Compound & Case & Theory & Remark & log10 k_b (s⁻¹ per site, unit coverages) at 300 °C \\
\hline
the reaction hfac* + H2O* → Hhfac* + OH* on Ir(100) & Hhfac: hexafluoroacetylacetone (enol), hfac: hexafluoroacetylacetonate & harmonic transition-state theory on rev-vdW-DF2 & this method missed its lab check on barriers & 9.0 \\
elementary step CH3CH2I* → C2H5* + I* on I-covered Mo(110) with 5.3 preadsorbed I atoms per nm² & lateral cell area: 1.12 nm² & harmonic transition-state theory on RPBE//rev-vdW-DF2 & the layer rearranges into a higher form than its reference, and a lower one may exist & 2.9 \\